compound & space group & system & method & remark & result \\
\hline
θ-Al$_{2}$O$_{3}$ & C2/m & $\mathrm{Mg_{Al}}$-$\mathrm{Mg_{Al}}$ pair, minimum-energy configuration at every charge state & DFT-HSE06 & the supercell may bias an open shell's anisotropy; its two charges lie on unlike sites or axes; a charge isn't stable at this strain; not checked against measurements & CTL (+1/0) referenced to the valence band edge, +2% in-plane biaxial strain on (001) 0.762 eV \\
ZrSiO$_{4}$ & I4$_{1}$/amd & $\mathrm{Y_{Zr}}$-$\mathrm{La_{Zr}}$ pair, minimum-energy configuration at every charge state & DFT-HSE06 & the supercell may bias an open shell's anisotropy; it may have changed its form; not checked against measurements & CTL (+1/0) referenced to the valence band edge, +2% in-plane biaxial strain on (001) 0.258 eV \\
CuAu-I ordered In$_{0.5}$Ga$_{0.5}$As & - & $\mathrm{Ag_{Ga}}$, ordered phase of the alloy, minimum-energy defect configuration at each q & DFT-HSE06 & a charge isn't stable at this strain; not checked against measurements & CTL (-1/-2) referenced to the valence band edge, +2% in-plane biaxial strain on (001) 0.580 eV \\